1. tetragonal CuMgZnAlTe₄ (I4̄, tetragonal): PBEsol+U hole mass (harmonic mean over directions) 0.343 m_e, energy of mixing from CuZn2AlTe4 and CuMg2AlTe4 in the I-42m structure 1.990 meV/atom
2. orthorhombic Ti₃Pt₃SnSi₂ (Imm2, orthorhombic): DFT-PBEsol (remark: without LO-TO splitting) highest zone-center phonon frequency 347 cm-1
3. Y2PtP (Amm2): DFT-HSE06 bulk modulus 106 GPa
4. tetragonal Cs₂IrClBr₅ (I4mm, tetragonal): DFT-PBEsol elastic constant C13 9.12 GPa, elastic constant C33 17.07 GPa, elastic constant C44 7.73 GPa, largest spin moment on one atom 0.520 μB, Poisson's ratio (Hill average) 0.285, longitudinal speed of sound in a polycrystal 1.949 km/s
5. tetragonal Cd₄Co (I4/m, tetragonal), ε_biax = +2.25% in the (001) plane: DFT-HSE06 density of states within about 0.2 eV of the Fermi level 0.284 states/eV per atom, energy relative to the unstrained cell 4.275 meV/atom, mean in-plane stress, positive in tension 1.493 GPa
6. trigonal Sn₄Zn₂SeTe₅ (P3m1, trigonal): DFT-PBEsol density 6.689 g/cm³, mean distance to the nearest neighbour 2.943 Å, lattice constant a 4.264 Å, lattice constant c 20.85 Å, mean distance from the Zn site to its 6 nearest neighbours 2.864 Å
7. trigonal RuSeF (P3m1, trigonal): DFT-HSE06 net magnetic moment 0.33 μB/atom
8. Sc3Ga2N5 (C2/m), on the lattice of Sc3In2N5: DFT-PBEsol calculated smallest direct gap 1.431 eV
9. rhombohedral InAl₃As₂Sb₂ (R3m, rhombohedral), ε_biax = +1.5% in the (0001) plane: PET-OMAD-S (machine-learned potential) lowest optical phonon at the zone centre (negative if imaginary) 40.45 cm⁻¹
10. tetragonal Pb₂AlNbO₆ (I4/m, tetragonal): DFT (LDA) (remark: doubtful: it includes the strain energy of another functional's geometry) formation energy -2.49 eV/atom
11. cubic IrPd₇ (Fm3̄m, cubic): PET-MAD-S 1.6 (machine-learned potential) shear modulus (Hill average) 64.85 GPa, Young's modulus (Hill average) 176.3 GPa, elastic constant C11 257.4 GPa, elastic constant C12 185.0 GPa, elastic constant C44 95.77 GPa, Poisson's ratio (Hill average) 0.359
12. tetragonal K₂SrSnS₄ (I4̄2m, tetragonal): DFT-HSE06 calculated smallest direct gap 3.538 eV